First-principles data

Mg-Sc-Ga compound MgScGa, (110)-oriented slab, ca. 9 Å thick; HSE12; ionisation energy: 4.26 eV
V-Al compound V5Al (C2/m); r2SCAN+SOC; density of states within about 0.4 eV of the Fermi energy: 0.993 states/eV per atom
Fe-Pd compound FePd8 (I4/mmm), (110)-oriented surface, t_film = 11.6 Å; HSE06 (remark: doubtful: it includes the strain energy of another functional's geometry); specific surface energy: 1.46 J m⁻²
nickel germanide (Ni3Ge) (Pmmn); PET-OMat-S (machine-learned potential); volume: 11.4 A^3/atom
HgZn3SSe3 (P1), Se_i (q = 0), pure-element reservoirs, 32-atom supercell; LDA (remark: doubtful: it includes the strain energy of another functional's geometry); energy of formation: 1.42 eV
Na6OTe2 (P-3m1), (10-10)-oriented surface, t_film = 5.9 Å; r2SCAN+D4; EA: 3.43 eV
Hf4RhCu (P4/mmm), neutral Rh-on-Hf antisite (next to 9 Hf and 4 Rh), 24-atom cell, from the pure elements; MACE-MPA-0 (machine-learned potential); energy of formation: -0.09 eV
barium magnesium arsenide (Ba3Mg2As4) (C2/m), (010)-oriented surface, t_film = 9.1 Å; HSE06 (remark: doubtful: it includes the strain energy of another functional's geometry); specific surface energy: 0.74 J m⁻²